Simulation summary

[r²SCAN] ordered Zr0.5Ti0.5O2 [I41md], neutral oxygen vacancy defect (next to 2 Ti and 1 Zr), 36-atom cell: mean outward relaxation of the nearest neighbours around the defect = 0.345 Å, largest displacement magnitude among host-lattice atoms = 0.397 Å